We ran GFN1-xTB (tight binding) on BN (Fmm2) (-1.2% uniaxial strain along [100]) and found that its electron effective mass is 0.94 electron masses.